Task: estimate the vdW-DF3-opt2 result for Sc3SeS (P2/m, no. 10) (on the lattice of In3SeS).
Answer: computed electronic band gap 0.00 eV

Task: estimate the DFT (r2SCAN) result for Sc2InN3 (Immm, no. 71) (+3% uniaxial strain along [100]).
Answer: total energy per atom referenced to zero strain 11.01 meV per atom and axial stress under uniaxial loading (tensile positive) 9.907 GPa